Simulation summary

DFT-HSE06 predicts that a Ga vacancy near the interface of Al2O3 on GaN(0001) (6.1 Å deep in GaN from interface 1, the Ga-polar (0001) face of GaN in contact with Al2O3, 4-fold N coordinated) (remark: one site in one model; this method missed its lab check) has a vertical transition level relative to the valence band maximum of GaN, q = 0 → -1 of 2.04 eV, an ionic relaxation energy in charge state -1 after a vertical transition from charge state 0 of 0.62 eV, a vertical transition level relative to the valence band maximum of GaN, q = -1 → 0 of 0.91 eV, an ionic relaxation energy in charge state 0 after a vertical transition from charge state -1 of 0.50 eV and a mass-weighted structural difference between the equilibrium geometries in charge states 0 and -1 of 1.9 amu^½ Å.